Calculated properties

1. Ag3GeS4 [I-42m], neutral Ge vacancy, 32-atom cell, from the pure elements: r2SCAN+SOC (remark: doubtful: it includes the strain energy of another functional's geometry) defect formation enthalpy ΔHf 4.66 eV
2. tetragonal ZrAg2In [P4mm, no. 99]: PBEsol compression modulus 109 GPa
3. InAl2BP4 [R3m]: GW (G0W0 from r2SCAN) calculated largest energy gap near the Fermi level 0.936 eV, calculated E_LUMO − E_HOMO 0.936 eV
4. MoVS4, Vac(S)^0 defect (next to 1 Mo and 2 V) in a sheet, 36-atom simulation cell: r2SCAN+SOC work function φ 5.85 eV
5. monoclinic Ti2Mo3Si3 [C2/c, no. 15], Hf(Ti) defect, substituted fraction x = 1/8: PET-OMat-S (machine-learned potential) substitution energy E_sub 0.30 eV
6. Ag3SbTe4 [Pmn21]: HSE06 calculated largest energy gap near the Fermi level 0.836 eV, calculated E_LUMO − E_HOMO 0.248 eV
7. tetragonal PH4I [P4/nmm, no. 129], atomically thin sheet, N = 3 layers: HSE06+D3 calculated direct gap Eg,dir 4.106 eV
8. hexagonal Sc2Se [P63/mmc, no. 194], S(Se) defect, substituted fraction x = 1/8: LDA substitution energy E_sub -0.81 eV
9. orthorhombic InAl2NP2 [Imm2, no. 44]: PBEsol electron effective mass 0.16 m0
10. tetragonal IrIn2 [I4/mcm, no. 140], (101) surface plane, 10.7 Å slab: mBEEF electronic density of states near the Fermi level (within about 0.2 eV) 0.356 states/eV per atom
11. trigonal Na2LiCoH6 [P-3m1, no. 164]: HISS calculated electronic band gap 4.88 eV
12. orthorhombic ordered Ta0.6Nb0.4C [Immm, no. 71]: PBEsol heat of formation -0.67 eV atom⁻¹